First-principles data

- InAl3Ga2Se5S (Cm): mBJ orientationally averaged effective hole mass (harmonic average) 0.540 m_e
- ordered Zn$_{0.25}$Cd$_{0.75}$S$_{0.25}$Se$_{0.5}$Te$_{0.25}$ (Amm2): TASK orientationally averaged effective hole mass (harmonic average) 0.342 m_e
- CaGaLaS$_{4}$ (P2$_{1}$/m): DFT-PBEsol orientationally averaged effective hole mass (harmonic average) 0.532 m_e
- Sc4Ta3NbO16 (C2): DFT-PBEsol orientationally averaged effective hole mass (harmonic average) 2.339 m_e, median optical transition energy 6.925 eV, energy of mixing ΔE$_{mix}$ (reference states: ScTaO$_{4}$ and ScNbO$_{4}$, both in space group Pnc2) 0.436 meV atom⁻¹
- ordered In$_{0.75}$Ga$_{0.25}$Te$_{0.25}$Se$_{0.75}$ (Pm): DFT (LDA) (remark: doubtful: the gap is so narrow that the bands may be inverted) orientationally averaged effective hole mass (harmonic average) 0.096 m_e
- ordered HfSTe$_{0.75}$Se$_{0.25}$, ultrathin sheet: DFT-r2SCAN orientationally averaged effective hole mass (harmonic average) 0.170 m_e, enthalpy of mixing from the two-dimensional end members HfSTe and HfSSe of the same structure type 1.834 meV atom⁻¹
- Cs2LiSb (Cmcm): DFT-r2SCAN (remark: doubtful) orientationally averaged effective hole mass (harmonic average) 1.772 m_e
- ordered Mg$_{0.25}$Cd$_{0.25}$Zn$_{0.5}$Se$_{0.25}$S$_{0.75}$ (Cm): DFT-PBEsol orientationally averaged effective hole mass (harmonic average) 0.452 m_e, energy of mixing ΔE$_{mix}$ (reference states: MgCdZn$_{2}$S$_{4}$ and MgCdZn$_{2}$Se$_{4}$, both in space group R3m) 20.35 meV atom⁻¹
- HfIn$_{2}$Se$_{3}$ (P2$_{1}$/m), ultrathin sheet, thickness 1 layer: rVV10 orientationally averaged effective hole mass (harmonic average) 0.449 m_e
- NbO$_{5}$V (P2$_{1}$/m): r²SCAN+D3(BJ) orientationally averaged effective hole mass (harmonic average) 2.128 m_e
- Rb5CuSb2 (R-3m): TASK (remark: doubtful) orientationally averaged effective hole mass (harmonic average) 1.860 m_e
- InAlS2Se (Cmc21): r²SCAN+D3(BJ) orientationally averaged effective hole mass (harmonic average) 0.839 m_e
- Hg$_{4}$PbSe$_{5}$ (Imm2): DFT-PBEsol orientationally averaged effective hole mass (harmonic average) 1.704 m_e
- ordered CdS$_{0.75}$Te$_{0.25}$ (Cm): DFT (LDA) (remark: doubtful: the gap is so narrow that the bands may be inverted) orientationally averaged effective hole mass (harmonic average) 0.166 m_e
- Al$_{2}$MgS$_{2}$Se$_{2}$ (P1): DFT-HSE06 (remark: doubtful) orientationally averaged effective hole mass (harmonic average) 1.460 m_e
- ordered Sr$_{0.5}$Ca$_{0.5}$Mg$_{2}$AsP (Cmmm): DFT (LDA) (remark: doubtful) orientationally averaged effective hole mass (harmonic average) 0.450 m_e
- Na3Sr3AsSb2 (P-62m): WC orientationally averaged effective hole mass (harmonic average) 0.218 m_e
- InS$_{2}$SiTe, ultrathin sheet: DFT-HSE06 orientationally averaged effective hole mass (harmonic average) 0.668 m_e
- Br$_{6}$CdCsSc (P312): DFT-HSE06 (remark: doubtful) orientationally averaged effective hole mass (harmonic average) 3.542 m_e
- Hf$_{3}$S$_{5}$Se (Cm): rev-vdW-DF2 orientationally averaged effective hole mass (harmonic average) 0.317 m_e
- AsMgPSi (I2$_{1}$2$_{1}$2$_{1}$): DFT-PBEsol orientationally averaged effective hole mass (harmonic average) 0.280 m_e, Hill-averaged shear modulus G$_{H}$ 29.35 GPa, Young's modulus (Voigt–Reuss–Hill average) 77.06 GPa, ν$_{VRH}$ 0.313, aggregate compressional wave velocity V$_{P}$ 6.003 km s⁻¹, polycrystalline transverse sound velocity 3.134 km s⁻¹
- La$_{2}$O$_{6}$PbSn (R3): DFT-r2SCAN orientationally averaged effective hole mass (harmonic average) 2.083 m_e, Hill-averaged shear modulus G$_{H}$ 34.97 GPa, Young's modulus (Voigt–Reuss–Hill average) 93.66 GPa, c$_{11}$ 204.0 GPa, c$_{12}$ 123.8 GPa, c$_{13}$ 77.46 GPa
- BiLaO$_{4}$ (C2/c): DFT-r2SCAN (remark: doubtful) orientationally averaged effective hole mass (harmonic average) 2.342 m_e
- ordered BaScCuTe$_{0.5}$Se$_{2.5}$ (Amm2): DFT-r2SCAN orientationally averaged effective hole mass (harmonic average) 0.443 m_e, energy of mixing ΔE$_{mix}$ (reference states: BaScCuTe$_{3}$ and BaScCuSe$_{3}$, both in space group Cmcm) 21.02 meV atom⁻¹
- CsTeTl (P3m1): DFT (LDA) orientationally averaged effective hole mass (harmonic average) 1.079 m_e, Hill-averaged shear modulus G$_{H}$ 6.78 GPa, Young's modulus (Voigt–Reuss–Hill average) 18.26 GPa, c$_{11}$ 31.79 GPa, c$_{12}$ 12.29 GPa
- KNaC2 (Pnma): SCAN+rVV10 orientationally averaged effective hole mass (harmonic average) 1.987 m_e
- BaCdOS (P63mc): DFT-PBEsol (remark: doubtful) orientationally averaged effective hole mass (harmonic average) 2.811 m_e
- ordered HfS$_{0.5}$Se$_{1.5}$ (P2/m): DFT-r2SCAN orientationally averaged effective hole mass (harmonic average) 0.287 m_e
- NiO2 (R-3m), sheet, 2 layers: LAK orientationally averaged effective hole mass (harmonic average) 3.775 m_e
- AgCuAl2Se4 (Amm2): optB88-vdW orientationally averaged effective hole mass (harmonic average) 0.328 m_e
- As$_{2}$GeTe$_{4}$ (R$\bar{3}$m), ultrathin sheet, thickness 1 layer: TASK orientationally averaged effective hole mass (harmonic average) 0.141 m_e
- MgO$_{6}$Ta$_{2}$ (C2/m): rSCAN (remark: doubtful) orientationally averaged effective hole mass (harmonic average) 2.811 m_e